| Compound | Method | Result |
|---|---|---|
| O–Si⁴⁺–O pathway for oxygen migration around site 12 (Si–O–Si bridge angles of 138° and 133°) of the +2.0%-strained SiO2/Si(001) interface (model B) | HSE06 | formation energy relative to the atom in crystalline Si 4.76 eV; energy change in the hop -0.468 eV; migration barrier 1.44 eV |
| Σ17(223) grain boundary in Cu with S for its roomy atom and its tight atom taken out | PET-MAD (a learned potential) | segregation energy per defect -0.472 eV; excess volume 0.927 Å |
| Σ17(530) grain boundary in Cu, second form, with its tight atom taken out | PET-MAD (a learned potential) | segregation energy per defect -0.894 eV; boundary energy 1.40 J/m²; excess volume 0.486 Å |
| B in a void of the film (site 1, with 2 Pt as neighbours) at a contact of amorphous Pt0.50Si0.50 on Si, sample 3 | a tunnelling model on r2SCAN (VASP, relaxed) | log10 of the contact resistivity in Ω cm² -9.23 |